Calculated properties

[r²SCAN+rVV10] AgSbTe2 (space group R-3m): compression modulus = 57 GPa; vs measured: AgSbTe2 (Fm-3m): bulk modulus = 45 GPa